TiPtSe3Te [P3m1], neutral Se-on-Te antisite, 24-atom cell, from the pure elements
functional: MS-B86bl
remark: doubtful: it includes the strain energy of another functional's geometry
formation energy: -0.16 eV

tetragonal Ca2RhPt3Ga4 [P-4m2, #115], neutral C interstitial, 30-atom cell, from the pure elements
functional: PET-MAD-S 1.6 (machine-learned potential)
formation energy: 2.88 eV

tetragonal BaZn2Ga6 [P4/mmm, #123], neutral Zn vacancy, 36-atom cell, from the pure elements
functional: HSE06 hybrid DFT
remark: doubtful: it includes the strain energy of another functional's geometry
formation energy: 0.65 eV

tetragonal InSn3Te4 [P4/mmm, #123], neutral In vacancy, 32-atom cell, from the pure elements
functional: rev-vdW-DF2
remark: doubtful: it includes the strain energy of another functional's geometry
formation energy: 0.47 eV

orthorhombic CaPtP [Pmc21, #26], neutral Pt vacancy (site 1 of 2), 24-atom cell, from the pure elements
functional: r²SCAN+D3(BJ)
formation energy: 2.60 eV

Pt3TeS5, neutral Pt vacancy (next to 5 S and 1 Te) in a sheet, 27-atom cell, from the pure elements
functional: DFT (PBEsol)
formation energy: 2.20 eV

monoclinic B4PAs2Sb [Cm, #8], neutral P on the Sb site, 48-atom cell, from the pure elements
functional: DFT (PBEsol)
formation energy: -1.67 eV

tetragonal Mo2RhPt [P4/mmm, #123], neutral Pt on the Rh site, 32-atom cell, from the pure elements
functional: r²SCAN-L
remark: doubtful: it includes the strain energy of another functional's geometry
formation energy: 0.00 eV

rhombohedral Sc4RuCu2Ga [R-3m, #166], neutral Ga vacancy, 32-atom cell, from the pure elements
functional: TM
remark: doubtful: it includes the strain energy of another functional's geometry
formation energy: 2.35 eV

monoclinic Cd2SnSi2O8 [C2/m, #12], neutral Sn self-interstitial, 26-atom cell, from the pure elements
functional: HSE06 hybrid DFT
remark: doubtful: it includes the strain energy of another functional's geometry
formation energy: 0.53 eV

La4InCl5 [P-1], neutral Cl interstitial, 30-atom cell, from the pure elements
functional: r²SCAN+SOC
remark: doubtful: it includes the strain energy of another functional's geometry
formation energy: -3.43 eV

trigonal TaMo4CN4 [P3m1, #156], neutral N vacancy (site 3 of 4), 40-atom cell, from the pure elements
functional: PET-OMat-S (machine-learned potential)
formation energy: 1.30 eV